DFT results

PET-OMAD-S (machine-learned potential) predicts that Y2ScGaN4 (11-20) [R3m] (6.6 Å thick film) has a surface energy γ of 1.84 J/m^2.

rSCAN predicts that chalcopyrite AgGaS2 (110) (6.1 Å thick film) (remark: doubtful: it includes the strain energy of another functional's geometry) has a surface energy γ of 0.46 J/m^2.

WC gives Ga3P2As (11-20) [P3m1] (7.8 Å thick film) a surface energy γ of 0.77 J/m^2.

PBE predicts that ordered Rb0.5K0.5Cl (110) [P4/mmm] (6.3 Å thick film) (remark: doubtful: it includes the strain energy of another functional's geometry) has a surface energy γ of 0.07 J/m^2.

PBE predicts that WMo2 (001) [Fmmm] (13.3 Å thick film) (remark: doubtful: it includes the strain energy of another functional's geometry) has a surface energy γ of 2.83 J/m^2.

PBE gives ZrPtSi2 (110) [Pmn21] (10.0 Å thick film) a surface energy γ of 1.09 J/m^2.

revPBE+D3(BJ) predicts that CuAlTe2 (110) [I-42d] (8.6 Å thick film) (remark: doubtful: it includes the strain energy of another functional's geometry) has a surface energy γ of 0.64 J/m^2.

When the (110) surface of GaP (F-43m) is measured, the surface energy is 1.9 J/m² (zinc-blende, (110) face). PBE predicts that zinc-blende GaP (110) (5.8 Å thick film) has a surface energy γ of 0.79 J/m^2.

RPBE gives BaMnAu2 (110) [P4/mmm] (4.9 Å thick film) (remark: doubtful: it includes the strain energy of another functional's geometry) a surface energy γ of 0.23 J/m^2.

PET-OMat-S (machine-learned potential) predicts that Ni3In2Bi2 (110) [C2/m] (7.9 Å thick film) has a surface energy γ of 0.79 J/m^2.

PET-MAD-S 1.6+D3(BJ) (machine-learned potential) predicts that ordered Sc0.5In0.5N (100) [C2/m] (4.8 Å thick film) has a surface energy γ of 2.70 J/m^2.

r²SCAN predicts that the (11-20) surface of Ga4AlP2As3 [R3m] (5.9 Å film) (remark: doubtful: it includes the strain energy of another functional's geometry) has a surface energy γ of 0.85 J/m^2.